Computed values

CdHg₁₄Te₁₅ in Pm, #6
functional: r²SCAN+rVV10
mean surface energy of the equilibrium shape: 0.18 J/m²
share of the equilibrium shape on its main form of face: 54 %
flatness of the equilibrium shape: 2.16
elongation of the equilibrium shape: 1.21
formation energy of a 5 nm particle: -0.065 eV per atom

SbSeTa₈ in P4, #75
functional: r2SCAN
mean surface energy of the equilibrium shape: 0.63 J/m²
share of the equilibrium shape on its main form of face: 78 %
flatness of the equilibrium shape: 6.45
elongation of the equilibrium shape: 1
sphericity of the equilibrium shape: 0.54
formation energy of a 5 nm particle: 0.002 eV per atom

sanbornite (barium disilicate)
functional: r²SCAN+rVV10
mean surface energy of the equilibrium shape: 1.05 J/m²
share of the equilibrium shape on its main form of face: 47 %
flatness of the equilibrium shape: 1.8
elongation of the equilibrium shape: 1.13
sphericity of the equilibrium shape: 0.85
formation energy of a 5 nm particle: -3.077 eV per atom

Hg₂TiV₄W₈ in C2/m, #12
functional: r2SCAN
mean surface energy of the equilibrium shape: 0.82 J/m²
share of the equilibrium shape on its main form of face: 80 %
flatness of the equilibrium shape: 7.32
elongation of the equilibrium shape: 1.01
sphericity of the equilibrium shape: 0.51
formation energy of a 5 nm particle: 0.131 eV per atom

As₄BBeFe₈ in I422, #97
functional: r2SCAN
mean surface energy of the equilibrium shape: 0.78 J/m²
share of the equilibrium shape on its main form of face: 78 %
flatness of the equilibrium shape: 1
elongation of the equilibrium shape: 2.02
sphericity of the equilibrium shape: 0.79
formation energy of a 5 nm particle: -0.009 eV per atom

Rb2MgS2 in Ibam
functional: r²SCAN+rVV10
mean surface energy of the equilibrium shape: 0.40 J/m²
share of the equilibrium shape on its main form of face: 27 %
flatness of the equilibrium shape: 1.2
elongation of the equilibrium shape: 1.61
sphericity of the equilibrium shape: 0.90
formation energy of a 5 nm particle: -1.422 eV per atom

CuLaNa₂Si₅Sr₃Zn₄ in R3m, #160
functional: r²SCAN+rVV10
mean surface energy of the equilibrium shape: 0.52 J/m²
share of the equilibrium shape on its main form of face: 68 %
flatness of the equilibrium shape: 4.12
elongation of the equilibrium shape: 1
sphericity of the equilibrium shape: 0.66
formation energy of a 5 nm particle: -0.297 eV per atom

alpha-lithium ferrite
functional: r²SCAN+U
mean surface energy of the equilibrium shape: 1.38 J/m²
flatness of the equilibrium shape: 1
elongation of the equilibrium shape: 1
formation energy of a 5 nm particle: -1.674 eV per atom

In₅Mg in I4/mcm, #140
functional: r²SCAN+rVV10
remark: with most of the surface rearranged
mean surface energy of the equilibrium shape: 0.58 J/m²
share of the equilibrium shape on its main form of face: 27 %
flatness of the equilibrium shape: 1
elongation of the equilibrium shape: 1.03
sphericity of the equilibrium shape: 0.97
formation energy of a 5 nm particle: 0.095 eV per atom

Lu₂O₁₀Rb₂Ti₃ in P2₁/c, #14
functional: r2SCAN
mean surface energy of the equilibrium shape: 0.28 J/m²
share of the equilibrium shape on its main form of face: 80 %
flatness of the equilibrium shape: 6.98
elongation of the equilibrium shape: 1.1
formation energy of a 5 nm particle: -3.208 eV per atom

Zn₃N₂ (zinc nitride) in C2/m, #12
functional: r2SCAN
mean surface energy of the equilibrium shape: 0.68 J/m²
share of the equilibrium shape on its main form of face: 39 %
flatness of the equilibrium shape: 1.18
elongation of the equilibrium shape: 1.04
sphericity of the equilibrium shape: 0.84
formation energy of a 5 nm particle: 0.083 eV per atom

Cs2LiInBi2 in P-4m2
functional: r²SCAN+rVV10
mean surface energy of the equilibrium shape: 0.27 J/m²
share of the equilibrium shape on its main form of face: 52 %
flatness of the equilibrium shape: 2.32
elongation of the equilibrium shape: 1
sphericity of the equilibrium shape: 0.80
formation energy of a 5 nm particle: -0.477 eV per atom

LiV7O16 in Pm
functional: r2SCAN
mean surface energy of the equilibrium shape: 0.59 J/m²
share of the equilibrium shape on its main form of face: 21 %
flatness of the equilibrium shape: 1.14
elongation of the equilibrium shape: 1.17
sphericity of the equilibrium shape: 0.91
formation energy of a 5 nm particle: -2.490 eV per atom

BiHfTa in P4/nmm, #129
functional: r2SCAN
mean surface energy of the equilibrium shape: 0.27 J/m²
share of the equilibrium shape on its main form of face: 82 %
flatness of the equilibrium shape: 8.57
elongation of the equilibrium shape: 1
sphericity of the equilibrium shape: 0.48

Na₂S₁₂Zn₁₁ in P-4m2, #115
functional: r²SCAN+rVV10
mean surface energy of the equilibrium shape: 0.57 J/m²
share of the equilibrium shape on its main form of face: 55 %
flatness of the equilibrium shape: 1.8
elongation of the equilibrium shape: 1
formation energy of a 5 nm particle: -0.899 eV per atom

BaGa₂N₄Zn₂ in P4₂/m, #84
functional: PBEsol
mean surface energy of the equilibrium shape: 1.01 J/m²
share of the equilibrium shape on its main form of face: 36 %
flatness of the equilibrium shape: 1
elongation of the equilibrium shape: 1.38
sphericity of the equilibrium shape: 0.92
formation energy of a 5 nm particle: -0.321 eV per atom

M'-type yttrium tantalate
functional: r2SCAN
mean surface energy of the equilibrium shape: 1.05 J/m²
share of the equilibrium shape on its main form of face: 41 %
flatness of the equilibrium shape: 1.24
elongation of the equilibrium shape: 1.4
sphericity of the equilibrium shape: 0.88
formation energy of a 5 nm particle: -3.453 eV per atom

rocksaline MgMoN₂
functional: r2SCAN
mean surface energy of the equilibrium shape: 2.70 J/m²
share of the equilibrium shape on its main form of face: 37 %
flatness of the equilibrium shape: 1.01
elongation of the equilibrium shape: 1
sphericity of the equilibrium shape: 0.95
formation energy of a 5 nm particle: -0.861 eV per atom

Na₂GeO₃ (sodium germanate) in Cmc2₁, #36
functional: r2SCAN
mean surface energy of the equilibrium shape: 0.71 J/m²
share of the equilibrium shape on its main form of face: 43 %
flatness of the equilibrium shape: 1.68

Pt₆SnTe in I4mm, #107
functional: r2SCAN
remark: with most of the surface rearranged
mean surface energy of the equilibrium shape: 0.27 J/m²
share of the equilibrium shape on its main form of face: 85 %
flatness of the equilibrium shape: 10.66
elongation of the equilibrium shape: 1
sphericity of the equilibrium shape: 0.43

NaO₃Ru in R-3, #148
functional: r2SCAN
mean surface energy of the equilibrium shape: 0.62 J/m²
share of the equilibrium shape on its main form of face: 43 %
flatness of the equilibrium shape: 2.07
elongation of the equilibrium shape: 1
sphericity of the equilibrium shape: 0.85
formation energy of a 5 nm particle: -1.343 eV per atom

Cu₆H₂NiOs₉Zn₂ in P3m1, #156
functional: r2SCAN
mean surface energy of the equilibrium shape: 0.69 J/m²
share of the equilibrium shape on its main form of face: 81 %
flatness of the equilibrium shape: 7.64
elongation of the equilibrium shape: 1
sphericity of the equilibrium shape: 0.50
formation energy of a 5 nm particle: 0.176 eV per atom

KSc₁₈Te₂₁ in P-62m, #189
functional: r²SCAN+rVV10
mean surface energy of the equilibrium shape: 0.39 J/m²
share of the equilibrium shape on its main form of face: 63 %
flatness of the equilibrium shape: 3.21
elongation of the equilibrium shape: 1
sphericity of the equilibrium shape: 0.71
formation energy of a 5 nm particle: -1.272 eV per atom

BaGd₂NiO₅ in Immm, #71
functional: r2SCAN
mean surface energy of the equilibrium shape: 1.11 J/m²
flatness of the equilibrium shape: 1.02
formation energy of a 5 nm particle: -2.860 eV per atom